Calculated properties

Calculations on Hg3V2O6 (P-1) with HSEsol yield a formation energy from the elements of -1.64 eV atom⁻¹. With r²SCAN+U, we obtain for TiSiO4 (I41/a) a formation energy from the elements of -3.04 eV atom⁻¹. Calculations on Cu2MgO3 (Pmmn) with r²SCAN+U yield a formation energy from the elements of -1.54 eV atom⁻¹. Calculations on gallium vanadate (P3121) with r²SCAN+U yield a formation energy from the elements of -2.24 eV atom⁻¹. With PBEsol, we obtain for Pr2ZnGe4 (Pnma) a formation energy from the elements of -0.63 eV atom⁻¹. Calculations on HfTa11C6 (P-3m1) with r2SCAN yield a formation energy from the elements of -0.70 eV atom⁻¹. With r2SCAN, we obtain for Ti2Ta2AlC3 MAX phase a formation energy from the elements of -0.79 eV atom⁻¹. Calculations on SrLaO2(O2) (Cm) with r2SCAN yield a formation energy from the elements of -2.53 eV atom⁻¹. Calculations on TiV4WSi2 (Pm) with r2SCAN yield a formation energy from the elements of -0.44 eV atom⁻¹. Calculations on NaGaAlSnAs3 (R3m) with r2SCAN yield a formation energy from the elements of -0.46 eV atom⁻¹. With MS2, we obtain for silver tantalate (R-3c) a formation energy from the elements of -1.99 eV atom⁻¹. Calculations on La2RuIrO7 (Imma) with SCAN yield a formation energy from the elements of -2.33 eV atom⁻¹. With r²SCAN+rVV10, we obtain for SbAsTe3 (R3m) a formation energy from the elements of -0.05 eV atom⁻¹. Calculations on Fe5NbO10 (P-1) with r²SCAN+U yield a formation energy from the elements of -1.95 eV atom⁻¹. Calculations on Ba4Zr3O10 (I4/mmm) with r2SCAN yield a formation energy from the elements of -3.51 eV atom⁻¹. Calculations on LuYO2(O2) (Cm) with r2SCAN yield a formation energy from the elements of -3.21 eV atom⁻¹. Calculations on Mg2HfB6 (P6/mmm) with r2SCAN yield a formation energy from the elements of -0.48 eV atom⁻¹. With r2SCAN, we obtain for CsIn5(TeO3)4I4Br4 (P1) a formation energy from the elements of -1.25 eV atom⁻¹. Calculations on Na7As (P4/mmm) with r2SCAN yield a formation energy from the elements of -0.17 eV atom⁻¹. Calculations on CaHg3BrF (P4/nmm) with r2SCAN yield a formation energy from the elements of -1.63 eV atom⁻¹. Calculations on BaCu (P63/mmc) with r2SCAN yield a formation energy from the elements of -0.04 eV atom⁻¹. Calculations on NaTaO2 (P-6m2) with r2SCAN yield a formation energy from the elements of -2.42 eV atom⁻¹. With r²SCAN+U, we obtain for Pt2TiO6 (P-31m) a formation energy from the elements of -1.49 eV atom⁻¹. With r²SCAN+rVV10, we obtain for K5Se3 (I4/m) a formation energy from the elements of -1.26 eV atom⁻¹. Calculations on Hg2MoO4 (P21/c) with HSE06 yield a formation energy from the elements of -1.26 eV atom⁻¹. Calculations on TaMo2Sn (P42/mmc) with r2SCAN yield a formation energy from the elements of -0.03 eV atom⁻¹. Calculations on CuRhTe2 (P-3m1) with r2SCAN yield a formation energy from the elements of -0.22 eV atom⁻¹. Calculations on Ni2InO4 (R-3m) with HSE06 yield a formation energy from the elements of -1.32 eV atom⁻¹. With r2SCAN, we obtain for BeSnP2 (P-4m2) a formation energy from the elements of -0.28 eV atom⁻¹. With r²SCAN+rVV10, we obtain for ordered HgAs0.75P1.25 (P1) a formation energy from the elements of 0.01 eV atom⁻¹. With HSE06+D3, we obtain for gallium(I) sulfide (P-3m1) a formation energy from the elements of -0.28 eV atom⁻¹. With LDA, we obtain for YCu2Ga (Fm-3m) a formation energy from the elements of -0.35 eV atom⁻¹.